{"compound": "stepped H-covered Si(001)-(2×1) with SB steps of the rebonded type", "system": "reaction BCl3(g) + H* → BCl2* + HCl(g) (exchange with a surface group; the two bonds swap partners) at a surface Si atom that is rebonded to a step, A = 4.73 nm² per surface cell", "method": "ωB97M-V//r2SCAN+rVV10 with a CCSD(T) cluster correction", "remark": "not checked against measurements", "precursor-state adsorption energy before reaction (negative = bound) [eV]": -0.36, "energy of reaction between isolated reactants and isolated products [eV]": 0.61, "reaction energy from separated reactants to adsorbed products, before desorption [eV]": 0.35, "E_des of the gaseous product [eV]": 0.26}
{"compound": "a-Al2O3 with an OH site density of 7.2 sites/nm²", "system": "reaction GeH4 → GeH3* + H* (with the H going to the surface's O), A = 1.11 nm² per cell", "method": "HSE06-D3(BJ)//r2SCAN+rVV10", "remark": "r2SCAN+rVV10 missed its lab check on barriers; one patch of a glass that a learned potential made; the slab has a lower form", "transition-state energy relative to the separated reactants [eV]": 1.08}
{"compound": "near-interface oxygen vacancy in a-Al2O3/a-InGaZnO4", "system": "2.0 Å into the amorphous Al2O3 from interface 2, total charge +1, reaction: H in the O vacancy → the vacancy + H on a nearby anion", "method": "HISS", "remark": "one path at one site in one model; an end point may not be fully relaxed; not checked against measurements", "forward activation energy [eV]": 2.93, "E_TS − E_FS [eV]": 0.63, "energy change of the reaction (products minus reactants) [eV]": 2.30}
{"compound": "interstitial N at the coincidence interface of Pnma NiSi(010) with Ta-terminated WC-type TaN(0001)", "system": "area per solute 1.42 nm², supercell with 5:19 surface cells, rotation angle 7.4°, in-plane strains in TaN of 3.5% and -3%", "method": "RPBE", "remark": "the same calculation in r2SCAN missed its lab check; an idealized interface, with no sites tried inside the TaN; the conductor would break within itself first", "Δ(2γ_int) per solute atom in the Rice-Wang model, solute on the TaN fracture surface (negative = embrittling) [eV]": -2.01}
{"compound": "InGaZnO4 (amorphous, 6.9 surface OH per nm²)", "system": "surface Ga atom (bonded to 4 O, and to N of the adsorbate; 0.8 Å below the adsorbate-free surface's top heavy atom) beside intact adsorbed Hf(NMe2)4, adsorbate coverage of 0.86 per nm²", "method": "r2SCAN ΔSCF on r2SCAN+rVV10 geometries", "remark": "its lab check passed, but had no case like this; one small patch, and a learned potential made the glass; the surface is metastable, as it has a lower form; its calibration, in a metal, may not carry over", "gallium 2p3/2 ionisation energy referred to the adsorbate-free surface's vacuum level after calibration against a single measured line [eV]": 1121.75}
{"compound": "Cl-covered Ge(001)-2×1", "system": "reaction SiH3(g) + Cl* → SiH3Cl(g) (abstraction by a radical) at a surface Ge atom, A = 2.56 nm² per surface cell", "method": "HSE06-D3(BJ)//r2SCAN+rVV10", "remark": "r2SCAN+rVV10 missed its lab check on barriers; no saddle was found; the barrier from the intact adsorbed state is unknown", "energetic span δE, max(E_j − E_i) with state j after state i, desorption included [eV]": 0.37}
{"compound": "the reaction AlHCl* → AlH* + Cl* on Al/Co-terminated CoAl(110)", "method": "r2SCAN+rVV10//rev-vdW-DF2", "remark": "this method puts whole depositions too far uphill; the slab's lower magnetic state isn't used", "ΔE_rxn (species adsorbed separately) [eV]": 0.64}
{"compound": "electron-induced dipolar dissociation of gaseous W(OH)4 into W(OH)3⁺ and OH⁻", "method": "B2GP-PLYP-D3(BJ)//ωB97X-D3(BJ)", "remark": "not checked against measurements", "reaction threshold energy from thermochemistry at 0 K [eV]": 8.95}
{"compound": "La-doped wurtzite Ga0.75Sc0.25N with La on 12.5% of cation sites", "system": "no applied stress, one SQS realization with cell contents Ga30Sc12La6N48, uniformly poled (one domain)", "method": "DFT-PBEsol", "remark": "not checked against measurements", "piezoelectric tensor element e33 [C/m2]": 1.96, "piezoelectric tensor element e31 [C/m2]": -0.60, "piezoelectric tensor element e15 [C/m2]": -0.37, "e31,f piezoelectric coefficient of a substrate-clamped film [C/m2]": -1.67}
{"compound": "Ru solute at the Σ9 (114)[1-10] STGB in bcc Mo", "system": "areal solute density 1.19 atoms/nm²", "method": "DFT-PBEsol", "remark": "the same calculation in r2SCAN missed its lab check", "min. E_seg, E(most stable segregation site) − E(most stable site in bulk Mo) [eV]": -1.11}
{"compound": "clean W(110) surface", "system": "reaction [C2H5O]* + Mo(NtBu)2(NMe2)2 → NMe2* + [C2H5O]Mo(NtBu)2(NMe2) (Mo(NtBu)2(NMe2)2 = bis(tert-butylimido)bis(dimethylamido)molybdenum) at a full inhibitor layer of ethanol (bound by EtOH → C2H5O* + ½ H2; 6.7 per nm²), less one molecule per cell,, A = 1.48 nm² per cell", "method": "rev-vdW-DF2//r2SCAN+rVV10", "remark": "not checked against measurements; the reference layer relaxed to a lower form", "reaction energy with the products still adsorbed, referenced to the separated reactants [eV]": 0.23}
{"compound": "HF-mediated hydrolytic cleavage of the Si–Si bond of the silicon model cluster Si(SiH3)F2-SiH3 in water", "system": "plus 3 explicit H2O, etchant conc. 1 M, proceeding associatively", "method": "ωB97M-V/C-PCM//B3LYP-D4", "remark": "this method missed its lab check", "G_rel of the reactant complex (RC) at 25 °C, with the infinitely separated reactants set to zero [kJ/mol]": 34.8, "ΔG‡(TS1) vs. separated reactants (Si–O formation + H transfer, 25 °C) [kJ/mol]": 66.2, "Gibbs free energy of the first intermediate (adduct) relative to the separated reactants at 25 °C [kJ/mol]": 55.3, "G_rel of the second TS (Si–Si bond rupture, 25 °C, zero at the isolated reactants) [kJ/mol]": 113.5, "ΔG(separated reactants → Int2) at 25 °C, with the bond cleaved and a new substituent on the central atom [kJ/mol]": 91.8, "free energy at 25 °C of the third activated complex (4 hydrogen transfers) with the separated reactants taken as zero [kJ/mol]": 98.2}